## α-cristobalite SiO₂(101) surface with 4.9 single silanol groups per nm², Ge atom (bonded to 2 Cl, and to O of the surface) of intact adsorbed GeCl2, coverage 0.61 per nm²
PBEsol ΔSCF on r²SCAN+rVV10 geometries results
remark: not checked against measurements; a 3p hole stands in for the 3d one
Ge 3d5/2 binding energy shift relative to Ge bonded to 2 Cl in gas-phase GeCl₂: -1.19 eV

## rutile titania (#136), fluorine substituting for oxygen (F_O), charge 0, spin 1/2, about Cs symmetry, nucleus: O with 3 Ti at 1.88 to 1.98 Å, 1.98 Å from the atom with the most spin
HSE06 results
principal component of A(¹⁷O) with the smallest absolute value: -0.24 MHz
intermediate-magnitude principal value of the ¹⁷O hyperfine tensor: 9.91 MHz
principal component of A(¹⁷O) with the largest absolute value: 11.8 MHz
core-polarization contribution to the ¹⁷O isotropic hyperfine coupling constant: -1.08 MHz

## zinc-blende AlP (F-43m), Zn on Al's site, charge -1, no free-carrier scattering, 1e20 defects/cm³
HSE06 (partly with r²SCAN force constants) + T-matrix and Boltzmann transport results
remark: the same calculation in r2SCAN missed its lab check on dopants that give free carriers; the defect's scattering is probably a little low
phonon thermal conductivity at 300 K with defect-induced force-constant changes but no mass difference: 88.1 W m⁻¹ K⁻¹

## HfO₂, tetragonal, S.G. P42/nmc, cation sites 6.25% Al and 6.25% Nb, stress-free, one quasi-random Hf28Al2Nb2O64 cell
r²SCAN+rVV10 results
remark: the tetragonal cell is distorted, and is tetragonal only on average
Q_Bader(Al), mean: 2.59 e
Q_Bader(Hf), mean: 2.73 e
Q_Bader(Nb), mean: 2.88 e
Q_Bader(O), mean: -1.37 e

## F_Si in TiSi₂(111) (C54 phase, Si termination, depth 0.6 Å), axes a < b < c, F relaxes off the site
BEEF-vdW on rescaled rev-vdW-DF2 geometries results
remark: the same calculation in rev-vdW-DF2 missed its lab check on pure metals; the clean surface is partly reconstructed
substitutional formation energy E_f (μ_F from gaseous HF minus 1/2 H₂, μ_Si from bulk solid Si): -0.54 eV
segregation energy relative to the equivalent site 4.4 Å below the surface (negative if this site is favored): -2.63 eV

## NbNiGe (Pnma), r2SCAN structure, axes b < a < c
r²SCAN + spin-orbit coupling results
v_F (Fermi-surface average): 2.71 ×10⁵ m/s

## amorphous In-Ga oxide (In:Ga = 2:1), O atom (bonded to 3 In and 1 Ga; 2.59 Å from the defect) at interstitial H (charge -1; as H on metal; nearest metals In at 1.9 Å, Ga at 2.4 Å, In at 2.6 Å, Ga at 2.9 Å and In at 3.0 Å)
r2SCAN results
remark: not checked against measurements; a learned potential made the glass; usually not the lowest form at this charge; without the cell's charged background, about 0.2 eV higher per unit of positive charge; with the core hole its sign may differ
initial-state O 1s core-level binding energy shift relative to the O average in the defect-free film: 0.10 eV
ΔE_B(O 1s, initial state) with respect to the same site in the defect-free cell: 0.04 eV

## hydroxylated (0001) surface of wurtzite ZnO with 5.6 bridging OH groups per nm², Al atom (in C2H6Al; bonded to 2 C, and to 2 O of the surface) of reacted AlMe2Cl (split into C2H6Al (on O) and Cl (on Zn)), coverage 0.92 per nm²
r²SCAN+rVV10 results
remark: the slab has an unscreened polarization field; other products may be lower
shortest Al–C bond length: 1.96 Å
largest bond length d(Al–C): 2.00 Å
r(Al_ads–O_surf): 1.81 Å
height above the topmost non-hydrogen atom of the adsorbate-free surface: 1.5 Å